First-principles data

Within vdW-DF2, Si(CH3)3Cl/TiN(100) (clean surface) (undissociated, 0.86 molecules/nm²) (remark: at best metastable, as a reacted form is lower in r2SCAN+rVV10) is found to have a shortest bond from adsorbate Cl to surface Ti of 2.98 Å. Within rev-vdW-DF2, SiCl2 adsorbed on the TiSi2 (131) facet terminated by silicon and titanium (C54 structure, a axis shortest, c axis longest) (remark: some starts fell apart, so it may be short-lived) is found to have a shortest Cl–Ti bond length between adsorbate and surface of 2.47 Å, a shortest Si(adsorbate)–Si(surface) bond length of 2.33 Å, a shortest Si–Ti bond length between adsorbate and surface of 2.74 Å and a longest intra-adsorbate Cl-Si bond length of 2.34 Å.